{"formula": "Ir2ZnGa", "sg": "P4/mmm, No. 123", "xc": "HSE06 hybrid DFT", "average volume per atom [Å3/atom]": 13.6}
{"formula": "Au2CdSnSe4", "sg": "I-42m, No. 121", "xc": "HSE06 hybrid DFT", "computed energy band gap [eV]": 0.00}